DFT results

According to PBEsol, monoclinic InAl4GaN6 (indium aluminum gallium nitride) (Cm) has a V/N of 11.3 Å³ per atom.